With r²SCAN on HSE06 geometries, we obtain for Mn_Al in w-AlN (charge 0, spin 2, about C3v symmetry, nucleus: N with 3 Al at 1.86 to 1.89 Å and 1 Mn at 1.99 Å, 1.99 Å from the atom with the most spin, mean of 3 alike) (remark: in a test radical the isotropic part was over 25% off the all-electron value) a ¹⁴N isotropic hyperfine coupling constant of 2.73 MHz and an axial part b of the ¹⁴N hyperfine interaction (A∥ = a_iso + 2b) of -0.70 MHz.